BEEF-vdW run on Ta2NbRu2Cu [P4mm] (remark: doubtful: it includes the strain energy of another functional's geometry) finished: formation energy from the elements = -0.13 eV atom⁻¹
DFT (PBEsol) run on tetragonal SrNi2Si2N [I4/mmm] finished: wavenumber of the lowest-lying optical phonon at the Brillouin zone centre (negative if imaginary) = 132.7 cm^-1